Computed values

Formula, System, Theory, Remark, Result
gas-phase reaction InMe2(hmds) → InMe2 + hmds, hmds: bis(trimethylsilyl)amido, a collision-limit estimate on ωB97M(2)//PBE0-D3(BJ), not checked against measurements, common logarithm of an upper bound on the high-pressure-limit rate constant in s⁻¹ at 200 °C -18.7; common logarithm of an upper bound on the high-pressure-limit rate constant in s⁻¹ at 300 °C -11.8; common logarithm of an upper bound on the high-pressure-limit rate constant in s⁻¹ at 400 °C -6.9
gas-phase reaction Ga(iPr-amd)3 → Ga(iPr-amd)2 + iPr-amd, "iPr-amd: N,N'-diisopropylacetamidinato", a collision-limit estimate on ωB97M(2)//PBE0-D3(BJ), not checked against measurements, common logarithm of an upper bound on the high-pressure-limit rate constant in s⁻¹ at 200 °C -18.0; common logarithm of an upper bound on the high-pressure-limit rate constant in s⁻¹ at 300 °C -11.0; common logarithm of an upper bound on the high-pressure-limit rate constant in s⁻¹ at 400 °C -6.0
gas-phase reaction [BH2(NMe2)]2 → 2 BH2(NMe2), -, a collision-limit estimate on r2SCAN-D4//PBE0-D3(BJ), not checked against measurements, common logarithm of an upper bound on the high-pressure-limit rate constant in s⁻¹ at 200 °C 11.6; common logarithm of an upper bound on the high-pressure-limit rate constant in s⁻¹ at 300 °C 13.1
gas-phase reaction SnCl4(NMe3) → SnCl4 + NMe3, -, a collision-limit estimate on r2SCAN-D4//PBE0-D3(BJ), not checked against measurements, common logarithm of an upper bound on the high-pressure-limit rate constant in s⁻¹ at 200 °C 10.4; common logarithm of an upper bound on the high-pressure-limit rate constant in s⁻¹ at 300 °C 11.8; common logarithm of an upper bound on the high-pressure-limit rate constant in s⁻¹ at 400 °C 12.7
gas-phase reaction AgCl(C2Me2) → AgCl + butyne, "C2Me2: 2-butyne, butyne: 2-butyne", a collision-limit estimate on CCSD(T)//PBE0-D3(BJ), not checked against measurements, common logarithm of an upper bound on the high-pressure-limit rate constant in s⁻¹ at 200 °C 3.8; common logarithm of an upper bound on the high-pressure-limit rate constant in s⁻¹ at 300 °C 6.1; common logarithm of an upper bound on the high-pressure-limit rate constant in s⁻¹ at 400 °C 7.7
the gas-phase reaction BH2(SiH3) → BH2 + SiH3, -, a collision-limit estimate on ωB97M(2)//PBE0-D3(BJ), not checked against measurements, common logarithm of an upper bound on the high-pressure-limit rate constant in s⁻¹ at 200 °C -22.3; common logarithm of an upper bound on the high-pressure-limit rate constant in s⁻¹ at 300 °C -15.4; common logarithm of an upper bound on the high-pressure-limit rate constant in s⁻¹ at 400 °C -10.5
gas-phase reaction SeCl(SMe) → SeCl + SMe, -, a collision-limit estimate on ωB97M-V//PBE0-D3(BJ), not checked against measurements, common logarithm of an upper bound on the high-pressure-limit rate constant in s⁻¹ at 200 °C -8.4; common logarithm of an upper bound on the high-pressure-limit rate constant in s⁻¹ at 300 °C -3.9; common logarithm of an upper bound on the high-pressure-limit rate constant in s⁻¹ at 400 °C -0.8
gas-phase reaction TiCp2Me2 → TiCp2Me + Me, -, a collision-limit estimate on ωB97M-V//PBE0-D3(BJ), not checked against measurements, common logarithm of an upper bound on the high-pressure-limit rate constant in s⁻¹ at 200 °C 1.1; common logarithm of an upper bound on the high-pressure-limit rate constant in s⁻¹ at 300 °C 4.2; common logarithm of an upper bound on the high-pressure-limit rate constant in s⁻¹ at 400 °C 6.3
gas-phase reaction BiMe2(iBu) → BiMe2 + iBu, -, a collision-limit estimate on r2SCAN-D4//PBE0-D3(BJ), not checked against measurements, common logarithm of an upper bound on the high-pressure-limit rate constant in s⁻¹ at 200 °C -0.5; common logarithm of an upper bound on the high-pressure-limit rate constant in s⁻¹ at 300 °C 3.1; common logarithm of an upper bound on the high-pressure-limit rate constant in s⁻¹ at 400 °C 5.5
gas-phase reaction ZrCl3(NiPr2) → ZrCl3 + NiPr2, -, a collision-limit estimate on ωB97M-V//PBE0-D3(BJ), not checked against measurements, common logarithm of an upper bound on the high-pressure-limit rate constant in s⁻¹ at 200 °C -22.0; common logarithm of an upper bound on the high-pressure-limit rate constant in s⁻¹ at 300 °C -14.7; common logarithm of an upper bound on the high-pressure-limit rate constant in s⁻¹ at 400 °C -9.5
gas-phase reaction WOI4 → WOI3 + I, -, a collision-limit estimate on PBE0-D3(BJ), not checked against measurements, common logarithm of an upper bound on the high-pressure-limit rate constant in s⁻¹ at 200 °C 4.1; common logarithm of an upper bound on the high-pressure-limit rate constant in s⁻¹ at 300 °C 6.5; common logarithm of an upper bound on the high-pressure-limit rate constant in s⁻¹ at 400 °C 8.2
gas-phase reaction SiCl2(OiPr)2 → SiCl(OiPr)2 + Cl, -, a collision-limit estimate on ωB97M-V//PBE0-D3(BJ), not checked against measurements, common logarithm of an upper bound on the high-pressure-limit rate constant in s⁻¹ at 200 °C -36.6; common logarithm of an upper bound on the high-pressure-limit rate constant in s⁻¹ at 300 °C -27.0; common logarithm of an upper bound on the high-pressure-limit rate constant in s⁻¹ at 400 °C -20.3
gas-phase reaction MoO2(NMe2)2 → MoO2(NMe2) + NMe2, -, a collision-limit estimate on ωB97M-V//PBE0-D3(BJ), not checked against measurements, common logarithm of an upper bound on the high-pressure-limit rate constant in s⁻¹ at 200 °C -14.7; common logarithm of an upper bound on the high-pressure-limit rate constant in s⁻¹ at 300 °C -8.6; common logarithm of an upper bound on the high-pressure-limit rate constant in s⁻¹ at 400 °C -4.4
gas-phase reaction CH4 → CH3 + H, -, a collision-limit estimate on ωB97M(2)//PBE0-D3(BJ), not checked against measurements, common logarithm of an upper bound on the high-pressure-limit rate constant in s⁻¹ at 200 °C -31.5; common logarithm of an upper bound on the high-pressure-limit rate constant in s⁻¹ at 300 °C -23.0; common logarithm of an upper bound on the high-pressure-limit rate constant in s⁻¹ at 400 °C -16.9
gas-phase reaction MnCp(CO)2(NH3) → MnCp(CO)(NH3) + CO, -, a collision-limit estimate on ωB97M-V//PBE0-D3(BJ), "not checked against measurements; unsure, as CCSD(T) disagrees; a ground state's spin is unsure", common logarithm of an upper bound on the high-pressure-limit rate constant in s⁻¹ at 200 °C 4.3; common logarithm of an upper bound on the high-pressure-limit rate constant in s⁻¹ at 300 °C 6.9; common logarithm of an upper bound on the high-pressure-limit rate constant in s⁻¹ at 400 °C 8.8
the gas-phase reaction MgCl(OtBu) → MgCl + OtBu, -, a collision-limit estimate on CCSD(T)//PBE0-D3(BJ), not checked against measurements, common logarithm of an upper bound on the high-pressure-limit rate constant in s⁻¹ at 200 °C -26.9; common logarithm of an upper bound on the high-pressure-limit rate constant in s⁻¹ at 300 °C -19.0; common logarithm of an upper bound on the high-pressure-limit rate constant in s⁻¹ at 400 °C -13.4